Computed values

Calculations on S on P's site next to a vacancy of P in zinc-blende InP [F-43m] with HSE06 (remark: shallow levels aren't counted) yield a highest stable charge of 2 e.

With PBE0, we obtain for a Sr_La-Va_Al pair in rhombohedral AlLaO3 (remark: the host may rearrange around Sr_La–v_Al(0); the host may rearrange around v_Al(+1)) a binding energy (positive if they attract) (Sr_La(-1) + v_Al(+1) → Sr_La–v_Al(0)) of 1.00 eV.

With r²SCAN, we obtain for the (10-10) surface of 4H-BaRhO3 [P63/mmc] (ending in half a plane of Ba2O2 over 2 O) a moment within spheres of topmost atoms (Rh) of 0.54 μB.

Calculations on BS2 [P21/c] with r²SCAN+rVV10 yield a nearest neighbours (B–S) of 1.79 Å.

Calculations on a (1 1 0)-oriented surface of FeN [F-43m] (outermost layer FeN, subsurface FeN, from the bulk band edges) with r²SCAN yield an electron affinity of 4.2 eV.

Calculations on a (1 1 0)-oriented surface of MnMg4Te4Se [I-4] (outermost layer a half layer of Mn, subsurface Te) with r²SCAN+rVV10 yield an outer atoms move out from slab middle (Mn) of -2.60 Å.

Calculations on a Ca_Zr-Ge_Zr pair in monoclinic ZrO2 [P21/c] with r²SCAN (remark: the host may rearrange around Ca_Zr–Ge_Zr(0)) yield a metastable transition level above valence band (0/-1) of 0.72 eV.

With r²SCAN, we obtain for a dilute W solute in V3Ni [Pm-3n] (remark: it replaces Ni) a heat of solution at saturation of 0.33 eV and a change of volume of 6.5 Å³ per solute atom.

With r²SCAN, we obtain for a (0 1 0)-oriented surface of Rh3YSi2 [Imma] (outermost layer Si, subsurface 2 Rh) a work function of 4.8 eV.

With r²SCAN, we obtain for the (100) surface of Nb12O29 [C2/m] (ending in half a plane of O over Nb, O, half a plane of O, Nb, O, O, half a plane of O and Nb) a tensile surface stress averaged over directions of 3.5 N/m.

With r²SCAN with HSE06 band edges, we obtain for Cl_O in Ba3Bi2P4O16 [C2/c] (Wyck. 8f, x/a = 0.07, y/b = 0.09, z/c = 0.05) a transition level above valence band (+1/0) of 3.87 eV and a transition level below conduction band (+1/0) of 1.66 eV.

Calculations on a (01-12)-oriented surface of Rh3La [R-3m] (outermost layer 3 Rh, subsurface La) with r²SCAN yield a surface energy of 1.7 J/m2.

With r²SCAN with HSE06 band edges, we obtain for Va_In in In2C3N6 [R-3c] a transition level above valence band (-2/-3) of 2.32 eV and a transition level below conduction band (-2/-3) of 1.05 eV.

With r²SCAN with HSE06 band edges, we obtain for N_S in SrS3 [P-421m] (4e Wyckoff site, (x, y, z) = (0.18, 0.68, 0.47)) a transition level above valence band (+1/0) of 0.70 eV, a transition level below conduction band (+1/0) of 1.89 eV, a transition level above valence band (0/-1) of 1.63 eV and a transition level below conduction band (0/-1) of 0.96 eV.

Calculations on a (10-11)-oriented surface of ZnGeAsP [R3m] (outermost layer As, subsurface Ge and, on the other side, outermost layer Zn, subsurface P) with r²SCAN yield a mean surface energy of 1.02 J/m² and a mean tensile surface stress averaged over directions of 1.5 N/m.

Calculations on a (0 0 1)-oriented surface of Ni2SrSi2 [Cmcm] (outermost layer a half layer of Sr, subsurface Si) with r²SCAN yield an outer atoms move out from slab middle (Sr) of -0.30 Å.

Calculations on a (1 0 0)-oriented surface of Rh2CdO4 [Fd-3m] (outermost layer a half layer of Cd, subsurface 2 O) with r²SCAN yield a surface energy of 1.7 J/m2.

Calculations on H_i in TaLiF6 [R-3] with r²SCAN with HSE06 band edges yield a transition level above valence band (+1/-1) of 6.59 eV and a transition level below conduction band (+1/-1) of 2.02 eV.

Calculations on a (1 1 1)-oriented surface of full-Heusler SnHfNi2 [Fm-3m] (outermost layer Hf, subsurface Ni) with r²SCAN yield a work function of 3.1 eV.

Calculations on a random solid solution of Cu2CdSnTe3.6Se0.4 [I-42m] with HSE06 yield a theoretical band gap of 0.7 eV.

Calculations on Se_Zn in ordered Cd0.25Zn0.75Se [P-4m2] (crystallographic site 1d, (x, y, z) = (0, 0, 0.5)) with r²SCAN+rVV10 with HSE06 band edges yield a unpaired electrons (charge +2) of 0.00, a unpaired electrons (charge +1) of 1, a unpaired electrons (charge 0) of 0.00, a unpaired electrons (charge -1) of 1 and a unpaired electrons (charge -2) of 0.00.

With r²SCAN, we obtain for a (1 0 1)-oriented surface of tetragonal WCaO4 (outermost layer CaO, subsurface O, from the bulk band edges) an electron affinity of 1.8 eV.

Calculations on a (0 0 1)-oriented surface of Cu8BaP4 [I4/m] (outermost layer Cu8BaP4, subsurface Cu8BaP4) with r²SCAN yield a tensile surface stress averaged over directions of 1.0 N/m.

Calculations on neutral Va_Y in Y2CaS4 [Pnma] (4c site (0.35, 0.25, 0.3), under Y-rich conditions) with r²SCAN yield a unrelaxed formation energy of 10.64 eV and a change of net moment of 1 μB.

Calculations on Li_Sr in Sc2Sr3O6 [I4/mmm] (4e Wyckoff site, (x, y, z) = (0, 0, 0.18)) with r²SCAN with HSE06 band edges (remark: further charges may be stable) yield an emission width at 300 K (electron capture at charge 0) of 0.61 eV.

With r²SCAN, we obtain for neutral Va_W in W3Ta [Fm-3m] (8c site (0.25, 0.25, 0.25), under W-rich conditions) a defect formation energy of 3.9 eV.

With r²SCAN, we obtain for a (1 1 0)-oriented surface of InPd2Sr2 [C2/c] (outermost layer a half layer of Sr, subsurface Pd) an outer atoms move out from slab middle (Sr) of -0.18 Å.

With r²SCAN, we obtain for the (001) surface of K2CdPb [Cmcm] (ending in half a plane of Cd over K2Pb) a surface energy of 0.4 J/m2.

With r²SCAN+rVV10, we obtain for the (110) surface of K(NH3)2NH2 [C2221] (ending in H over H and NH3) a filled surface states above valence top of 0.12 eV and a tensile surface stress averaged over directions of 0.3 N/m.

Calculations on a (0 1 0)-oriented surface of RhSbP [P21/c] (outermost layer SbP, subsurface Rh, from the bulk band edges) with r²SCAN yield an ionization energy of 5.3 eV.

Calculations on Zr vacancy in Ba2Zr7O16 [R-3] (site 18f at 0.0 0.37 0.88, in the growth that favours it most) with r²SCAN with HSE06 band edges yield a formation energy with Fermi level at valence band top (charge -4) of 13.68 eV.

Calculations on a (1 0 1)-oriented surface of Bi4Ba8OF2 [I4/mmm] (outermost layer BaO, subsurface Ba, from the bulk band edges) with HSE06 yield an ionization energy of 2.4 eV.